Computed values

Na3AsS4 (sodium thioarsenate) [P-42_1c], (001) facet, 18.0-Å-thick slab / PBE / EA 4.3 eV
α-PbO2-type zinc fluoride, neutral zinc vacancy defect (VZn), 24-atom host supercell, F-rich regime / r2SCAN+rVV10 (remark: doubtful: it includes the strain energy of another functional's geometry) / formation energy E_f 0.8 eV
Ta (tantalum), thin (111)-oriented layer, ≈10 Å thick, Ta → Fe substitution at the outermost Ta sites / LDA (remark: doubtful) / vacuum work function 4.1 eV
ZrO2 [P42/nmc], (100) surface, 10.9 Å film / PBE / ionisation energy 5.9 eV
4H-silicon carbide, (10-10) facet, 10.7 Å layer with hydrogen surface passivation / HSE06@PBE / theoretical lowest direct bandgap 3.578 eV; vs lab value: bulk SiC (cubic, F-43m): smallest direct gap 6.0 eV (300 K)
Ge6Si [Cm] / PBEsol / cell length a 13.24 angstrom / lattice parameter b 4.000 angstrom / lattice parameter c 11.96 angstrom / conventional unit-cell parameter β 95.70 degrees
scandium bismuth oxide ScBiO3 [R3c], scandium-site tin (SnSc), site fraction 1/6 / PBEsol / total spin moment ms of the cell 0.999 μB / maximum atom-resolved spin moment 0.489 μB
α-cristobalite silica, neutral oxygen self-interstitial (O_i), 24-atom host supercell, O-rich regime / PBEsol / formation energy E_f 1.8 eV
Bi2Sb2Se3Te3, neutral tellurium-on-selenium antisite defect (TeSe) (next to 1 Bi and 2 Sb) in a sheet, supercell size: 20 atoms, reference: pure elements / LDA (remark: doubtful: it includes the strain energy of another functional's geometry) / formation energy E_f 0.1 eV
zincblende aluminum phosphide, (110) facet, 5.8-Å-thick slab / HSE06@PBE / ionisation energy 6.1 eV
In2Ga3N2As3 [Imm2], (100) facet, 3.9-Å-thick slab / PBE / mean nearest-neighbour distance 2.230 angstrom / slab thickness d between the centres of the outermost atoms 6.370 angstrom / smallest interatomic separation 1.851 angstrom
Al3Ga3PN5 [P1], nitrogen-site sulfur (SN) (site 4 of 5), 6.67% S-doped / PBEsol / cell length a 5.673 angstrom / lattice parameter b 5.668 angstrom / lattice parameter c 5.715 angstrom / average nearest-neighbor distance at the 4-coordinate dopant site 2.324 angstrom / lattice volume change on a per-atom basis 3.344 %